Task: estimate the PBEsol on r2SCAN+rVV10 geometries result for perovskite-phase KTaO3 ((001) film at +1% biaxial strain, space group Amm2, pseudocubic axes a ≤ b) (remark: not checked against measurements).
Answer: ⟨Z*aa⟩ of K 1.16 e, ⟨Z*bb⟩ of K 1.16 e, mean cc component of the Born effective charge tensor of K 1.16 e, ⟨Z*aa⟩ of Ta 8.34 e, ⟨Z*bb⟩ of Ta 8.34 e and mean cc component of the Born effective charge tensor of Ta 8.71 e